Calculated properties

| crystal | symmetry | method | remark | formation energy [eV per atom] |
|---|---|---|---|---|
| intermetallic BaCaAgBi | F-43m | TM | - | -0.56 |
| As4Ca2Cs3RbSr2 | Fmm2 | r²SCAN+D3(BJ) | doubtful: it includes the strain energy of another functional's geometry | -1.03 |
| Ge2MoSi2Zr3 | Pmm2 | DFT-PBEsol | - | -0.47 |
| BrHILa | P6_3mc | PET-MAD-S 1.6+D3(BJ) (machine-learned potential) | - | -1.84 |
| S4Sn3Te2 | P-3m1 | r²SCAN+rVV10 | - | -0.37 |
| As2Ca3PRbZn | Pmm2 | DFT-HSE06 | - | -0.83 |
| gallium scandium indium nitride GaScInN3 | P2/m | DFT-PBEsol | - | -0.60 |
| WC-type ruthenium monoboride | - | r²SCAN+rVV10 | doubtful: it includes the strain energy of another functional's geometry | -0.36 |
| ordered InAs0.75Sb0.25 | R3m | PET-OMat-S (machine-learned potential) | - | -0.19 |
| Zr2WS2Se4 | P3m1 | DFT (LDA) | doubtful: it includes the strain energy of another functional's geometry | -1.04 |
| strontium calcium mercury germanide SrCa3Hg2Ge2 | P-4m2 | DFT (LDA) | - | -0.74 |
| hafnium tantalum niobium carbide HfTa2NbC4 | Pmm2 | DFT (LDA) | - | -0.78 |